1. near-interface Si dangling bond backed by three Si, HfO2 on Si(001), 0.7 Å into the Si from interface 2, the lower (001) face of Si against HfO2, total charge 0, reaction: Si• + HCl → Si-Cl + H: RPBE (remark: one path at one site in one model; the released atom ends up bonded, not free; the products have a lower arrangement; not checked against measurements) final-state energy relative to the isolated neutral dangling bond and gas-phase HCl -0.05 eV